Task: estimate the PET-MAD-S 1.6 (machine-learned potential) result for KNaF2 [P4/mmm] (remark: doubtful: the cell and its end members may not have kept one structure).
Answer: mixing enthalpy with respect to Fm-3m NaF and Fm-3m KF 94.42 meV/atom

Q: What does r²SCAN give for KNa3F4 [Pm-3m, cubic] (remark: doubtful: it includes the strain energy of another functional's geometry)?
A: The mixing enthalpy with respect to Fm-3m NaF and Fm-3m KF is 79.95 meV/atom.